Task: estimate the r2SCAN+rVV10 result for 3-hexyne adsorbed on a-HfO2 (6.7 OH/nm²) (1.19 nm² cell) (remark: one patch of a glass that a learned potential made).
Answer: adsorption-induced dipole moment per cell, positive if its positive end points away from the surface 0.13 e Å, zero-point correction to the adsorption energy, ΔE_ZPE 0.03 eV and entropy change upon adsorption within the harmonic approximation, T = 250 °C, p = 1 bar -168 J/(mol K)